## hexagonal Co$_2$PI in P-6m2, no. 187, at 5 GPa
PBEsol results
density of electronic states g(E) within roughly 0.2 eV on either side of the Fermi level: 0.754 states/eV per atom
⟨v$_F$⟩: 3.106 10⁵ m/s

## hexagonal InNbS$_4$ in P-6m2, no. 187
PBE+D3(BJ) results
density of electronic states g(E) within roughly 0.2 eV on either side of the Fermi level: 0.973 states/eV per atom

## hexagonal Ni$_3$Ge$_2$ in P-6m2, no. 187
PBE results
density of electronic states g(E) within roughly 0.2 eV on either side of the Fermi level: 0.470 states/eV per atom

## NiCoSi2 in P4/mmm
r2SCAN results
density of electronic states g(E) within roughly 0.2 eV on either side of the Fermi level: 0.523 states/eV per atom
⟨v$_F$⟩: 4.225 10⁵ m/s

## MoReS2Se2 in R3m
LDA results
density of electronic states g(E) within roughly 0.2 eV on either side of the Fermi level: 0.538 states/eV per atom

## hexagonal PtAu in P-6m2, no. 187, -0.5% uniaxial strain along [0001]
MS2 results
density of electronic states g(E) within roughly 0.2 eV on either side of the Fermi level: 0.520 states/eV per atom
⟨v$_F$⟩: 7.116 10⁵ m/s
strain energy: 0.214 meV/atom
tension-positive uniaxial stress: -1.119 GPa

## trigonal ZrTiNbN$_3$ in P3m1, no. 156
PBE results
density of electronic states g(E) within roughly 0.2 eV on either side of the Fermi level: 0.419 states/eV per atom

## CoAg in P3m1, -0.5% biaxial strain in the (0001) plane
LDA results
density of electronic states g(E) within roughly 0.2 eV on either side of the Fermi level: 0.618 states/eV per atom
⟨v$_F$⟩: 4.503 10⁵ m/s
spin polarisation of the electronic states near the Fermi level: -48.20 %
maximum local spin moment: 1.634 μB

## AuCu3-type ScPd$_3$
PBE results
density of electronic states g(E) within roughly 0.2 eV on either side of the Fermi level: 0.640 states/eV per atom
⟨v$_F$⟩: 3.740 10⁵ m/s
Hill-averaged shear modulus G$_H$: 61.54 GPa
VRH-averaged elastic modulus E: 161.7 GPa
elastic modulus C$_{11}$: 197.4 GPa
elastic modulus C$_{12}$: 118.7 GPa

## orthorhombic AgAu$_2$Sn in Pmm2, no. 25
LDA results
density of electronic states g(E) within roughly 0.2 eV on either side of the Fermi level: 0.296 states/eV per atom

## NbMoN2 in P-3m1
WC results
density of electronic states g(E) within roughly 0.2 eV on either side of the Fermi level: 0.391 states/eV per atom
⟨v$_F$⟩: 6.130 10⁵ m/s

## cubic CoFe in Pm-3m, no. 221
BLYP results
density of electronic states g(E) within roughly 0.2 eV on either side of the Fermi level: 0.733 states/eV per atom
spin polarisation of the electronic states near the Fermi level: -65.71 %
maximum local spin moment: 2.716 μB
observed: ordered moment 3 μB (CuZn type, for Fe, ordered state)